First-principles data

We ran r2SCAN+rVV10 on the etch step (*O)2SiCl2 + HF(g) → (*O)SiCl2F + *OH (HF breaking the Si-O back bond; once the site has reacted with 1 HCl) on SiO2 (amorphous, OH surface density 4.1/nm²) (at the Si that starts bonded to O at 1.60, O at 1.61, Cl at 2.02 and Cl at 2.04 Å, whose 1.61 Å bond breaks, 1.45 nm² cell) (remark: one patch of a glass that a learned potential made; one site of one small amorphous model; the surface is metastable, as it has a lower form) and found that its Si-F distance at the transition state (a bond that the reaction forms) is 1.94 Å, its O-H distance at the transition state (a bond that the reaction forms) is 1.24 Å, its scissile F–H bond length in the transition structure is 1.13 Å, its scissile Si–O bond length in the transition structure is 1.75 Å and its lower limit of the transition-state imaginary vibrational frequency is 667 cm^-1.